Simulation summary

GaP (space group F-43m), recoiling P atom, bonded to 4 Ga, 144-atom cell at 0 K, kicked along [-0.08 -1 -0.75], 33° from pointing at a bonded neighbour, on a line that passes 0.6 Å from the P atom 3.8 Å ahead, one trajectory after a recoil of 20.6 eV by r2SCAN molecular dynamics => PKA kinetic energy at t = 435.67 fs 0.63 eV, PKA kinetic energy at t = 654.67 fs 0.12 eV, PKA kinetic energy at t = 977.89 fs 0.11 eV
InGaZnO4, recoiling O atom, layered, Ga/Zn-ordered structure, axes b < a < c, bonded to 1 Ga and 3 In, 182-atom cell at 0 K, kicked along [-1 0.76 0.51], 20° from pointing at a bonded neighbour, on a line that passes 0.8 Å from the In atom 2.1 Å ahead, one trajectory after a recoil of 29.7 eV by r2SCAN molecular dynamics (remark: may be off, as a trajectory didn't conserve energy well) => PKA kinetic energy at t = 2.97 fs 26.76 eV, PKA kinetic energy at t = 4.17 fs 22.41 eV, PKA kinetic energy at t = 5.41 fs 15.38 eV, PKA kinetic energy at t = 8.31 fs 8.72 eV, PKA kinetic energy at t = 12.78 fs 13.81 eV, PKA kinetic energy at t = 19.18 fs 8.57 eV
aluminium nitride (space group P63mc), Al knock-on, wurtzite phase, 106 eV PKA bonded to 4 N, 192 atoms, T = 0 K, launched ~3° off [0001] and 3° off the vector to a bonded neighbor, aimed to miss the N atom 1.9 Å ahead by 0.1 Å, one MD run by r2SCAN molecular dynamics => PKA kinetic energy at t = 35.84 fs 0.24 eV, PKA kinetic energy at t = 53.49 fs 0.18 eV, PKA kinetic energy at t = 81.05 fs 0.40 eV, PKA kinetic energy at t = 120.6 fs 2.26 eV, PKA kinetic energy at t = 181.21 fs 0.73 eV, PKA kinetic energy at t = 270.32 fs 0.12 eV
AlAs (space group F-43m), recoiling Al atom, bonded to 4 As, 144-atom cell at 0 K, kicked about 3° off [-1-1-1], 68° from pointing at a bonded neighbour, on a line that passes 2.1 Å from the As atom 4.2 Å ahead, one trajectory after a recoil of 9.09 eV by r2SCAN molecular dynamics => PKA kinetic energy at t = 405.35 fs 0.21 eV
hafnium(IV) oxide, O knock-on, baddeleyite-type monoclinic phase with a < b < c and β = 99°, 192-atom cell, T = 0 K, one run, primary knock-on atom bonded to 3 Hf, launched with 27.1 eV at ~3° off [100] and 34° from head-on with a bonded neighbour, aimed to miss the O atom 2.8 Å ahead by 1.1 Å by r2SCAN molecular dynamics => PKA kinetic energy at t = 313.71 fs 0.08 eV, PKA kinetic energy at t = 467.46 fs 0.01 eV
gallium mononitride (space group P63mc), N knock-on, wurtzite phase, primary knock-on atom with 4 Ga nearest neighbors, 192-atom simulation cell, T = 0 K, initial velocity along [-0.37 1 -0.63 0.32], 20° from the vector to a nearest neighbor, aimed 0.7 Å wide of the Ga atom 1.8 Å ahead, one 29.7 eV recoil event by r2SCAN molecular dynamics => PKA kinetic energy at t = 26.46 fs 4.71 eV, PKA kinetic energy at t = 38.42 fs 0.77 eV, PKA kinetic energy at t = 58.59 fs 0.91 eV, PKA kinetic energy at t = 88.31 fs 1.11 eV, PKA kinetic energy at t = 132.05 fs 0.75 eV, PKA kinetic energy at t = 195.97 fs 0.33 eV
Si2N2O, recoiling Si atom, sinoite structure, axes c < b < a, bonded to 3 N and 1 O, 200-atom cell at 0 K, kicked about 3° off [001], 12° from pointing at a bonded neighbour, on a line that passes 0.2 Å from the Si atom 4.8 Å ahead, one trajectory after a recoil of 22.6 eV by r2SCAN molecular dynamics => PKA kinetic energy at t = 3.61 fs 16.43 eV, PKA kinetic energy at t = 5.45 fs 8.96 eV, PKA kinetic energy at t = 7.49 fs 3.67 eV, PKA kinetic energy at t = 11.2 fs 1.58 eV, PKA kinetic energy at t = 16.95 fs 0.93 eV, PKA kinetic energy at t = 25.17 fs 0.37 eV
diantimony tritelluride, Te knock-on, tetradymite-type host, struck atom bonded to 3 Sb, 140-atom supercell, 0 K, lattice from r2SCAN+rVV10, kick about 3° from [0001], 53° from a neighbour bond, straight-line path 2.3 Å from the Te atom 3.8 Å ahead, one MD trajectory after a 11.9 eV recoil by r2SCAN molecular dynamics => PKA kinetic energy at t = 79.61 fs 3.54 eV, PKA kinetic energy at t = 116.38 fs 0.61 eV, PKA kinetic energy at t = 176.38 fs 0.09 eV, PKA kinetic energy at t = 266.38 fs 0.47 eV, PKA kinetic energy at t = 393.88 fs 1.39 eV, PKA kinetic energy at t = 591.6 fs 0.09 eV